CCSD(T)//PBE0-D3(BJ) predicts that the gas-phase reaction GeMe3(NEt2) → GeMe3(NHEt) + C2H4 (remark: not checked against measurements) has a ΔH^‡(298 K), single step of 258.2 kJ mol⁻¹.

DFT-HSE06 predicts that oxygen vacancy (V_O) close to the interface between amorphous HfO2 and amorphous In2O3 (4.2 Å from interface 2 in a-In2O3, coordinated by 4 In) (remark: one site in one model; one charge is only metastable; the defect moves or rebonds away from this site; not converged with the cell's size; a lower structure may be missing; this method missed its lab check; includes rebonding) has a mass-weighted distortion ΔQ (+2/0) of 32.5 amu^½ Å.